formula	symmetry	system	theory	remark	result	expt.
rock-salt LiH	-	-	r2SCAN	-	shear modulus 44 GPa; elastic modulus 95 GPa	shear modulus 35.9 GPa (polycrystal, 298 K, 6Li isotope, ultrasound), Young's modulus 76 GPa (polycrystal, 298 K, 7Li isotope, ultrasound)
Li4PbMnO6	#5	-	r2SCAN+U	-	MFP above which phonons contribute half of κL at 300 K from the Boltzmann transport equation with r²SCAN+U 20.7 nm; four-phonon scattering fraction for heat-carrying modes at 300 K from the Boltzmann transport equation with r2SCAN+U 14.9 %	-
BaNb8O14	Pbam	-	r2SCAN	-	shear modulus 113 GPa; elastic modulus 283 GPa	-
Ba2Pb3O8	#12	-	r2SCAN with the gap of HSE06, with independent particles	-	extinction coefficient κ of the film at a wavelength of 193 nm 0.53; film refractive index at 193 nm 2.22	-
beta-FeMoO4	C2/m	-	r2SCAN+U+rVV10	-	largest local moment 3.45 μ_B; magnetic polarization J 0.00 T; min(E_non-FM) − EFM -1 meV per magnetic atom	-
Pr2MgGeO6	#148	-	HSE06	4f levels left out	calculated band gap 6.2 eV	-
HgZnSeS	#160	(11-20) face	r2SCAN	-	surface energy σ 0.2 J/m^2	-
CuMnO2	C2/m	-	Boltzmann equation in r2SCAN+U	without scattering by spins	ratio of κph along the most conductive direction to that along the least conductive (300 K, Boltzmann equation, r²SCAN+U) 3.00; lattice thermal conductivity along the least conductive direction at 300 K (BTE, r2SCAN+U) 10.38 W/m-K; average lattice thermal conductivity at 300 K from the Boltzmann transport equation with r2SCAN+U 23.48 W/m-K; r2SCAN+U direction-averaged lattice thermal conductivity κL for 50 nm grains at 300 K 10.2 W/m-K	-
InSnBi	I41md	-	r2SCAN+rVV10	-	lowest plasma frequency ωp along any direction 1.56 eV; plasma frequency maximized over polarization directions 1.74 eV; unscreened plasma frequency along a 1.74 eV; ωp (E ∥ b) 1.74 eV; Drude plasma frequency for E ∥ c 1.56 eV; rms Fermi velocity 5.49 10⁵ m/s	-
CuPt2Se4	Fd-3m	temperature: 300	Boltzmann equation in r2SCAN+rVV10	without scattering by electrons; metallic, and in good metals electrons carry most of the heat; the lattice part leaves out scattering by electrons, so may be too high	isotropically averaged lattice contribution to the thermal conductivity at 300 K (vdW-corrected r2SCAN) 7.19 W/m-K; smallest eigenvalue of the κL tensor at 300 K (r2SCAN-BTE) 7.19 W/m-K; highest-to-lowest directional ratio of lattice thermal conductivity κl at 300 K obtained by solving the BTE with r2SCAN force constants 1.00	-
ZrVO4	P2/c	(010) surface	r2SCAN	-	surface energy σ 1.0 J/m^2	-
MgZnS2	Pna21	temperature: 300, bands: hse06, carriers: holes, doping: 19	derived from AMSET without the carriers' screening of phonons (r2SCAN's bands fitted to HSE06's, with spin-orbit coupling), and from the phonons' Boltzmann equation (r2SCAN+rVV10)	-	figure of merit zT at 300 K and optimal hole doping, with κl from first principles 0.0121	-
HfRhPd4	Cmmm	-	r2SCAN	-	shear modulus 77 GPa; elastic modulus 204 GPa	-
Y2Pt2O7	Fd-3m	gap: HSE06, wavelength: 225, period: 100, width: 30, height: 150	Meep, on r2SCAN with the gap of HSE06	-	WGP ER (λ = 225 nm) 43.4 dB; transmission of the wire grid at 225 nm 33 %	-
MoPd7	#12	spin-orbit: if heavy	linear response in r2SCAN	-	total EPC strength 0.24	-
CoIn3	P42/mnm	-	linear response in r2SCAN	-	electron-phonon coupling strength from r²SCAN with any correction for spin-orbit interaction 0.20	-